We ran HISS on a 2D form of monoclinic Sb6Se4Te5 [C2/m] (1-layer) and found that its theoretical smallest direct gap is 1.018 eV.

When a 2D form of orthorhombic AtHfN [Pmmn] (2-layer slab) is calculated with r²SCAN+D3(BJ), the theoretical smallest direct gap is 1.521 eV.